reaction Al(EtCp)I2* → Al(EtCp)I* + I* on Al/Co-terminated CoAl(110)
functional: rev-vdW-DF2
remark: this method missed its lab check; the barrier may be far too high, as the path may not begin at the reactant's lowest pose
Ea,app (from the gas-phase reactant): -3.54 eV

hafnium nitride in Fm-3m, cubic, vacancy-mediated migration of platinum, substitutional on the N site, paired with V_N
functional: optB86b-vdW on r²SCAN geometries
remark: not checked against measurements; activation energies built on it missed their lab check
migration barrier in all three dimensions: 3.37 eV
highest saddle-point energy for solute jumps, relative to the most stable solute–vacancy pair: 3.27 eV